{"compound": "3C-silicon carbide", "system": "under 10 GPa", "method": "DFT-PBE", "mh* (harmonic average over directions) [m₀]": 0.499, "measured": "SiC (3C, F-43m) at ambient pressure: hole mass = 0.45 m_e"}
{"compound": "Cs4I3Br", "space_group": "Im-3m", "method": "DFT-PBEsol", "mh* (harmonic average over directions) [m₀]": 0.801, "Voigt–Reuss–Hill shear modulus [GPa]": 8.13, "VRH Young's modulus [GPa]": 20.25, "highest Γ-point phonon frequency of the simulation cell [cm^-1]": 74.14, "ΔE_mix vs. Pm-3m CsBr and Pm-3m CsI [meV per atom]": 10.51, "VRH Poisson's ratio": 0.246}
{"compound": "ordered Mg0.5Zn0.5Te", "space_group": "P-4m2", "system": "(001) biaxial strain, ε = -0.5%", "method": "DFT-PBEsol", "mh* (harmonic average over directions) [m₀]": 0.279, "strain energy [meV per atom]": 0.254, "direction-averaged in-plane stress σip (positive for tension) [GPa]": -0.248}
{"compound": "InGa2AlAs4", "space_group": "P-4m2", "method": "DFT (LDA)", "mh* (harmonic average over directions) [m₀]": 0.080}
{"compound": "zinc-blende CdTe", "space_group": "F-43m", "method": "PBE+SOC", "mh* (harmonic average over directions) [m₀]": 0.101, "measured": "hole mass = 0.66 m_e (zincblende, 77 K)"}
{"compound": "zinc selenide", "method": "PBEsol+D3(BJ)", "mh* (harmonic average over directions) [m₀]": 0.202, "measured": "hole mass = 0.6 m_e (zincblende, 300 K)"}
{"compound": "AlBNP", "space_group": "P3m1", "system": "uniaxial strain ε = +0.5% along [11-20]", "method": "DFT-PBEsol", "mh* (harmonic average over directions) [m₀]": 0.393, "Voigt–Reuss–Hill shear modulus [GPa]": 114.8, "VRH Young's modulus [GPa]": 280.6, "strain energy [meV per atom]": 0.293, "uniaxial stress (tension positive) [GPa]": 1.676}
{"compound": "GaBPSb", "space_group": "P3m1", "system": "+3% biaxial strain in the (0001) plane", "method": "DFT-PBEsol", "mh* (harmonic average over directions) [m₀]": 0.210, "strain energy [meV per atom]": 23.25, "direction-averaged in-plane stress σip (positive for tension) [GPa]": 6.173}
{"compound": "InBPSb", "space_group": "P3m1", "method": "DFT (LDA)", "remark": "doubtful: the gap is so narrow that the bands may be inverted", "mh* (harmonic average over directions) [m₀]": 0.199}
{"compound": "PbFCl-type BaFBr", "method": "DFT (r2SCAN)", "mh* (harmonic average over directions) [m₀]": 1.326}
{"compound": "VCoSi", "space_group": "F-43m", "method": "DFT-PBEsol", "mh* (harmonic average over directions) [m₀]": 0.670, "Voigt–Reuss–Hill shear modulus [GPa]": 112.3, "VRH Young's modulus [GPa]": 285.9, "second-order elastic constant C11 [GPa]": 348.1, "second-order elastic constant C12 [GPa]": 139.8}
{"compound": "KO3Cl phase II", "space_group": "R3m", "method": "WC", "mh* (harmonic average over directions) [m₀]": 2.401}